Calculated properties

With DFT (PBE), we obtain for L12 Ni₃Pt in Pm3̄m, #221 (on the lattice of PtCu3) (remark: without LO-TO splitting) a highest phonon wavenumber at q = 0 (without LO–TO splitting) of 210 cm-1.

With DFT (PBEsol), we obtain for CoMnScTa in P4mm, #99 a calculated VBM–CBM gap of 0.00 eV.

Calculations on BiHf₆Sb in P6̄m2, #187 with SevenNet-l3i5 (machine-learned potential) yield a G_VRH of 15.17 GPa, an E_Hill of 43.53 GPa, a C11 of 125.5 GPa, a C12 of 103.8 GPa, a C13 of 92.56 GPa and a C33 of 186.7 GPa.

With DFT (PBE), we obtain for GeHf₂O₈Sn in Immm, #71 a conduction-band effective mass of 0.34 m0.